First-principles data

hydroxylated (0001) surface of wurtzite ZnO with 5.6 bridging OH groups per nm², reaction O-[C3H9Si]* + HfCl4 → O-HfCl3* + [C3H9Si]Cl at a full inhibitor layer of (dimethylamino)trimethylsilane (bound by SiMe3(NMe2) + H* → SiC3H9* + C2H7N; 2.8 per nm²), less one molecule per cell,, 1.44 nm² cell, gas at 10 Pa by transition-state theory on optB88-vdW//r2SCAN+rVV10 (remark: not checked against measurements; an unconfirmed saddle; other bonds change too; the polar slab has an unscreened field; with estimated vibrations) → log10 of the net rate per site in s⁻¹, ignoring competing reactions (150 °C) -16.0, log10 of the net rate per site in s⁻¹, ignoring competing reactions (250 °C) -10.4, log10 of the net rate per site in s⁻¹, ignoring competing reactions (350 °C) -6.7
pristine Cu(111), reaction Ru(EtCp)(NC4H4) → Ru(EtCp)* + NC4H4* (Ru(EtCp)(NC4H4) = (ethylcyclopentadienyl)(pyrrolyl)ruthenium) at a full inhibitor layer of aniline (bound by aniline → C6H6N* + ½ H2; 5.4 per nm²), less one molecule per cell,, 1.48 nm² cell by rev-vdW-DF2//r2SCAN+rVV10 (remark: not checked against measurements; a higher saddle may lie on the way; a surface atom is drawn up, over an unknown barrier; from a constrained structure, not a true saddle) → transition-state energy (relative to the separated reactants) 2.41 eV, activation barrier (from the adsorbed state) 2.95 eV, shift of the transition-state energy by the inhibitor (inhibited less uninhibited surface, each at its best site) 2.36 eV